DFT results

tetragonal ordered Hf<sub>0.5</sub>Ti<sub>0.5</sub>O<sub>2</sub> (P-4m2, #115), using the HfSnO<sub>4</sub> cell parameters by DFT (PBE) => mean distance to the nearest neighbour 2.011 Å, mean distance from the Ti site to its 4 nearest neighbours 1.987 Å
Mn4Te3Se (R-3m), +1.5% uniaxial strain along [0001], other dimensions held by DFT (PBEsol) => mean distance to the nearest neighbour 2.802 Å, shortest distance from Te to its first shell of neighbours 2.802 Å, longest distance from Te to its first shell of neighbours 2.802 Å
rhombohedral BiSb<sub>3</sub>SeTe<sub>5</sub> (R3m, #160), strained +1.5% in shear between [100] and [010] by PBE+D3(BJ) => mean distance to the nearest neighbour 3.001 Å, shortest distance from Bi to its first shell of neighbours 2.887 Å, longest distance from Bi to its first shell of neighbours 3.218 Å
PtLiSi (F-43m), +3% biaxial strain in the (001) plane, other dimensions held by DFT (PBEsol) => mean distance to the nearest neighbour 2.505 Å, shortest distance from Si to its first shell of neighbours 2.505 Å, longest distance from Si to its first shell of neighbours 2.505 Å
orthorhombic WNbO<sub>4</sub> (Cmmm, #65), using the WTiO<sub>4</sub> cell parameters by DFT (PBE) => mean distance to the nearest neighbour 1.964 Å, mean distance from the Nb site to its 6 nearest neighbours 2.022 Å
monoclinic In<sub>5</sub>AlN<sub>3</sub>Sb<sub>3</sub> (Pm, #6), using the Ga<sub>5</sub>AlN<sub>3</sub>Sb<sub>3</sub> cell parameters by DFT (PBE) => mean distance to the nearest neighbour 2.266 Å, mean distance from the In site to its first shell of neighbours 2.647 Å
cubic perovskite CsCdF3 (Pm-3m), +3.6% shear strain between [001] and [110] by DFT (PBE) => mean distance to the nearest neighbour 2.460 Å, shortest distance from F to its first shell of neighbours 2.280 Å, longest distance from F to its first shell of neighbours 2.280 Å
Hf2CrN3 (P-3m1), +4.5% biaxial strain in the (0001) plane, other dimensions held by DFT (PBE) => mean distance to the nearest neighbour 2.258 Å, longest distance from Hf to its first shell of neighbours 2.336 Å
Al2SeS (Pmn21), +1% uniaxial strain along [001], other dimensions held by DFT (PBE) => mean distance to the nearest neighbour 2.359 Å, shortest distance from Se to its first shell of neighbours 2.438 Å, longest distance from Se to its first shell of neighbours 2.487 Å
rhombohedral LiSbO<sub>3</sub> (R-3, #148), using the LiBiO<sub>3</sub> cell parameters by DFT (r2SCAN) => mean distance to the nearest neighbour 2.046 Å, mean distance from the Sb site to its 6 nearest neighbours 2.034 Å
monoclinic MgI<sub>2</sub>O<sub>6</sub> (P2<sub>1</sub>, #4), strained +4.5% in shear between [010] and [001] by DFT (PBE) => mean distance to the nearest neighbour 1.861 Å, shortest distance from Mg to its first shell of neighbours 2.041 Å, longest distance from Mg to its first shell of neighbours 2.183 Å
Sr2HfZrO6 (P4/mmm), on the lattice of Ca2HfZrO6 by DFT (PBE) => mean distance to the nearest neighbour 2.231 Å, mean distance from the Sr site to its 12 nearest neighbours 2.917 Å
orthorhombic TiPtSi (Pnma, #62), +2% biaxial strain in (010), no Poisson relaxation by DFT (PBEsol) => mean distance to the nearest neighbour 2.501 Å, shortest distance from Si to its first shell of neighbours 2.420 Å, longest distance from Si to its first shell of neighbours 2.783 Å
orthorhombic ordered Sn<sub>0.375</sub>Si<sub>0.625</sub> (Cmm2, #35), +2% [100] uniaxial strain, lateral dimensions fixed by DFT (PBEsol) => mean distance to the nearest neighbour 2.484 Å, shortest distance from Si to its first shell of neighbours 2.415 Å, longest distance from Si to its first shell of neighbours 2.607 Å
monoclinic ordered PbCdS<sub>1.75</sub>Se<sub>0.25</sub> (Cm, #8), +2.4% [001] uniaxial strain, lateral dimensions fixed by DFT (PBEsol) => mean distance to the nearest neighbour 2.623 Å, shortest distance from Pb to its first shell of neighbours 2.780 Å, longest distance from Pb to its first shell of neighbours 3.371 Å
CdZnNI (R3m), on the lattice of MgZnNI by DFT (PBE) => mean distance to the nearest neighbour 2.435 Å, mean distance from the Cd site to its 3 nearest neighbours 2.434 Å
rhombohedral ordered In<sub>0.4</sub>Ga<sub>0.6</sub>P (R3m, #160), using the In<sub>2</sub>Ga<sub>3</sub>As<sub>5</sub> cell parameters by DFT (PBE) => mean distance to the nearest neighbour 2.517 Å, mean distance from the P site to its 4 nearest neighbours 2.570 Å
trigonal Ga<sub>2</sub>AlP<sub>2</sub>Sb (P3m1, #156), using the Ga<sub>2</sub>AlAs<sub>2</sub>Sb cell parameters by DFT (PBE) => mean distance to the nearest neighbour 2.493 Å, mean distance from the P site to its 4 nearest neighbours 2.505 Å
SnSe, two-dimensional structure by DFT (PBEsol) => mean distance to the nearest neighbour 2.691 Å, height between the outermost atoms 2.698 Å, lattice constant a 4.237 Å, lattice constant b 4.238 Å, mean distance from the Sn site to its 3 nearest neighbours 2.881 Å
tetragonal ordered CdSe<sub>0.5</sub>Te<sub>0.5</sub> (P-4m2, #115), -2.4% biaxial strain in (001), no Poisson relaxation by DFT (PBEsol) => mean distance to the nearest neighbour 2.651 Å, shortest distance from Se to its first shell of neighbours 2.619 Å, longest distance from Se to its first shell of neighbours 2.619 Å
Al2AsSb (R3m), +2.4% biaxial strain in the (10-10) plane, other dimensions held by DFT (PBEsol) => mean distance to the nearest neighbour 2.553 Å, shortest distance from Sb to its first shell of neighbours 2.640 Å, longest distance from Sb to its first shell of neighbours 2.718 Å
GeSi2 (Imm2), +1.6% biaxial strain in the (001) plane, other dimensions held by DFT (PBEsol) => mean distance to the nearest neighbour 2.392 Å, shortest distance from Si to its first shell of neighbours 2.375 Å, longest distance from Si to its first shell of neighbours 2.426 Å
TaHfN (P31m), on the lattice of TaNbN by DFT (r2SCAN) => mean distance to the nearest neighbour 2.152 Å, mean distance from the Hf site to its 3 nearest neighbours 2.180 Å
tetragonal ordered SrHf<sub>0.5</sub>Ti<sub>0.5</sub>O<sub>3</sub> (P4/mmm, #123), -1.5% biaxial strain in (100), no Poisson relaxation by DFT (PBEsol) => mean distance to the nearest neighbour 2.112 Å, shortest distance from Hf to its first shell of neighbours 1.979 Å, longest distance from Hf to its first shell of neighbours 2.032 Å
hexagonal Fe<sub>2</sub>CoPt (P-6m2, #187), using the Fe<sub>2</sub>CoNi cell parameters by DFT (PBEsol) => mean distance to the nearest neighbour 2.388 Å, mean distance from the Pt site to its 12 nearest neighbours 2.518 Å
rhombohedral PbZnSSe (R3m, #160), using the PbCdSSe cell parameters by DFT (PBE) => mean distance to the nearest neighbour 2.576 Å, mean distance from the Zn site to its 4 nearest neighbours 2.546 Å
L10 ZnPd, using the FePd cell parameters by DFT (PBE) => mean distance to the nearest neighbour 2.689 Å, mean distance from the Zn site to its 12 nearest neighbours 2.698 Å
hexagonal TaV<sub>4</sub>WC<sub>6</sub> (P-6, #174), +1.6% biaxial strain in (0001), no Poisson relaxation by DFT (r2SCAN) => mean distance to the nearest neighbour 2.161 Å, shortest distance from W to its first shell of neighbours 2.157 Å, longest distance from W to its first shell of neighbours 2.157 Å
VNbTe<sub>4</sub>, two-dimensional structure by DFT (LDA) => mean distance to the nearest neighbour 2.684 Å, height between the outermost atoms 3.675 Å, lattice constant a 3.532 Å, lattice constant b 6.069 Å, mean distance from the Te site to its 3 nearest neighbours 2.709 Å
Sc3InN4 (R-3m), -4.5% uniaxial strain along [0001], other dimensions held by DFT (PBEsol) => mean distance to the nearest neighbour 2.214 Å, shortest distance from N to its first shell of neighbours 2.194 Å, longest distance from N to its first shell of neighbours 2.269 Å
rutile HfO<sub>2</sub> by DFT (r2SCAN) (remark: doubtful: two programs disagree under PBEsol) => mean distance to the nearest neighbour 2.078 Å, lattice constant a 4.816 Å, mean distance from the Hf site to its 6 nearest neighbours 2.080 Å
TiNbSi2 (Immm), +1% biaxial strain in the (001) plane, other dimensions held by DFT (PBEsol) => mean distance to the nearest neighbour 2.578 Å, shortest distance from Si to its first shell of neighbours 2.566 Å, longest distance from Si to its first shell of neighbours 2.959 Å